Calculated properties

Task: estimate the PET-OMat-S (machine-learned potential) result for a two-dimensional (2D) nanosheet of ordered ScSbSe0.25S1.25Te1.5.
Answer: enthalpy of mixing from the two-dimensional end members Sc2Sb2Se3Te3 and Sc2Sb2S3Te3 of the same structure type -3.971 meV/atom

Q: What does r²SCAN give for a two-dimensional (2D) nanosheet of ordered ScSbSeS0.5Te1.5 (remark: doubtful: it includes the strain energy of another functional's geometry)?
A: The enthalpy of mixing from the two-dimensional end members Sc2Sb2Se3Te3 and Sc2Sb2S3Te3 of the same structure type is -4.404 meV/atom.